Computed values

isolated P⁰–Co⁰ atom pair, ΔE = E_pair − ΣE_atom, lowest electronic state identified / scalar-relativistic MP2 (remark: not checked against measurements; far from CCSD(T), as second order isn't enough) / pair potential V(r) at r = 1.2 Å 16.80 eV / pair potential V(r) at r = 1.3 Å 8.266 eV / pair potential V(r) at r = 1.4 Å 2.776 eV / pair potential V(r) at r = 1.5 Å -0.680 eV / pair potential V(r) at r = 1.6 Å -2.704 eV
Si-terminated fluorite CoSi2(210) with a flat, clean surface, primitive 2D unit cell of the surface / r2SCAN / Δd12 -21.7 %
InGaZnO4 (P2/m, monoclinic), Si-vacancy pair (Si_Ga–V_O), Ga and Zn ordered in rows, charge +1, C1 but nearly Cs symmetry, local vibrational mode: the 2nd highest of 4, mainly a stretch of O-Si / RPBE at r2SCAN's lattice (remark: its lab check passed, but had no case like this) / ω_harm 872 1/cm
outward diffusion of H at the Pt(111) surface, 2.1 H atoms/nm², from its most stable site up to 2.15 Å deep to that on the surface, no tunneling / BEEF-vdW + harmonic transition-state theory on rescaled rev-vdW-DF2 geometries and vibrations / rate constant at 200 °C expressed as log₁₀(k/s⁻¹) 12.8 / rate constant at 300 °C expressed as log₁₀(k/s⁻¹) 12.9 / rate constant at 400 °C expressed as log₁₀(k/s⁻¹) 13.0